Simulation summary

formula  space group  system  method  result  experiment
rubidium copper iodide (Rb$_{3}$CuI$_{2}$)  Immm, orthorhombic  (001)-plane biaxial strain: +1.5%  SG4  average volume per atom 48.9 Å3/atom  -
intermetallic Mg$_{4}$AlSn  P4/mmm, tetragonal  -  rVV10  average volume per atom 25.6 Å3/atom  -
ordered Hf$_{1.5}$Zr$_{1.5}$Rh$_{2}$Cu  I4/mmm, tetragonal  -  DFT (PBEsol)  average DOS within approximately ±0.4 eV of the Fermi level 0.801 states/eV per atom; Hill shear modulus 45.51 GPa; Young's modulus (Voigt–Reuss–Hill average) 125.2 GPa; highest phonon frequency at q = 0 for the cell used in the calculation 198.8 cm-1; energy of mixing ΔE$_{mix}$ (reference states: Hf$_{3}$Rh$_{2}$Cu and Zr$_{3}$Rh$_{2}$Cu, both in space group P4/mmm) 0.103 meV/atom; ν$_{VRH}$ 0.376  -
SrCa2P2  P-3m1  -  DFT (PBEsol)  hole effective mass m$_{h}$* harmonically averaged over directions 0.678 m₀; Hill shear modulus 23.85 GPa; Young's modulus (Voigt–Reuss–Hill average) 60.53 GPa; C$_{11}$ 79.85 GPa; C$_{12}$ 36.22 GPa  -
potassium magnesium copper sulfide (KMgCuS$_{2}$)  P2/c, monoclinic  at a pressure of 3 GPa  HSE06 hybrid DFT  calculated electronic band gap 3.30 eV  -
Mg$_{2}$Sb$_{2}$O$_{7}$  C2/m, monoclinic  -  SCAN+rVV10  average electron effective mass 0.36 m₀  -
ruthenium zinc phosphide (Ru$_{2}$ZnP)  P4/mmm, tetragonal  -  rev-vdW-DF2  formation energy per atom -0.24 eV/atom  -
CdI2-type HfSe$_{2}$  -  under uniaxial strain of +1.6% in the [1-100] direction, other dimensions fixed  r²SCAN+D3(BJ)  calculated electronic band gap 0.84 eV  HfSe2 (P-3m1): band gap 1.13 eV (n-type)